DFT results

tetragonal Ga1 In1 Te5 (space group I-4) was studied in PBE (remark: doubtful: it includes the strain energy of another functional's geometry), where its mixing energy relative to Ga2Te5 and In2Te5 in the I4/m structure equals 4.398 meV/atom.